DFT results

1. CoCuGa2 (space group P4/mmm): r²SCAN ΔEf -0.1 eV/atom
2. trigonal ordered Ba0.5Ca0.5PtZn (space group P-3m1, trigonal): r²SCAN ΔEf -0.8 eV/atom
3. Li4PdPuO6 (space group C2): r2SCAN+U ΔEf -2.1 eV/atom
4. monoclinic Cs2 O13 Ti6 (space group C2/m, monoclinic): r²SCAN ΔEf -3.2 eV/atom
5. C7H10NO5P (space group P-1): r2SCAN+rVV10 ΔEf -0.6 eV/atom
6. RaBiO3 (space group C2/m): r²SCAN ΔEf -1.9 eV/atom
7. tetragonal As2 Cu1 Sr1 (space group I4/mmm, tetragonal): r²SCAN ΔEf -0.7 eV/atom
8. triclinic O9 Pb2 V3 (space group P1, triclinic): r2SCAN+U ΔEf -2.2 eV/atom
9. monoclinic Ag1 Au12 Pd5 (space group C2/m, monoclinic): r²SCAN ΔEf -0.1 eV/atom
10. Fe3Pt5 (space group C2/c): r²SCAN ΔEf -0.3 eV/atom
11. Sr2Pt4Si3Sb (space group P-4m2): r²SCAN ΔEf -0.9 eV/atom
12. monoclinic Fe1 Si1 (space group C2/m, monoclinic): r²SCAN ΔEf -0.2 eV/atom [observed: Fe1 Si1 (P213): formation enthalpy = -80.33 kJ/mol (298 K)]
13. monoclinic Ca1 F4 Fe1 (space group C2/c, monoclinic): r2SCAN+U ΔEf -3.4 eV/atom
14. cubic F6 Mg1 Si1 (space group Fm-3m, cubic): r²SCAN ΔEf -3.6 eV/atom
15. cubic Cs2NaCmCl6 (space group Fm-3m, cubic): r2SCAN+rVV10 ΔEf -2.5 eV/atom
16. tetragonal Ag2 Ba1 Eu1 F2 Te2 (space group P4mm, tetragonal): r²SCAN ΔEf -2.1 eV/atom
17. In3AlF6 (space group Fmmm): r²SCAN ΔEf -2.6 eV/atom
18. Sc5Zn (space group C2/m): r²SCAN ΔEf -0.1 eV/atom
19. cubic Al1 Au2 Cu1 (space group Fm-3m, cubic): r²SCAN ΔEf -0.3 eV/atom
20. orthorhombic Cs3 F6 Ti1 (space group Immm, orthorhombic): r2SCAN+U ΔEf -3.3 eV/atom
21. orthorhombic Au1 Ba1 Ga1 In2 (space group Imm2, orthorhombic): r²SCAN ΔEf -0.6 eV/atom
22. triclinic C14H20N6O8S2Zn (space group P-1, triclinic): r2SCAN+rVV10 ΔEf -0.4 eV/atom
23. orthorhombic Mo1 Nb1 Pd6 (space group Pmm2, orthorhombic): r²SCAN ΔEf -0.2 eV/atom
24. ZrTiGa6 (space group P4/mmm): r²SCAN ΔEf -0.4 eV/atom
25. tetragonal Al1 Bi1 Pd2 Zr2 (space group I-42d, tetragonal): r²SCAN ΔEf -0.7 eV/atom
26. tetragonal Ga8 Pd1 (space group I4/mmm, tetragonal): r²SCAN ΔEf 0.0 eV/atom
27. orthorhombic Al8 Co2 Rh1 (space group Immm, orthorhombic): r²SCAN ΔEf -0.4 eV/atom
28. C6H6Cl5NZr (space group P21/c): r2SCAN+rVV10 ΔEf -0.7 eV/atom
29. orthorhombic Cu1 O9 P3 (space group P2_12_12_1, orthorhombic): r²SCAN ΔEf -1.9 eV/atom
30. tetragonal RbCmS4 (space group P4/nbm, tetragonal): r2SCAN+rVV10 ΔEf -1.4 eV/atom
31. monoclinic Ag1 Cs2 F3 (space group C2/c, monoclinic): r²SCAN ΔEf -2.3 eV/atom
32. monoclinic Cs2 I4 In1 Tl1 (space group P2/m, monoclinic): r2SCAN+rVV10 ΔEf -1.2 eV/atom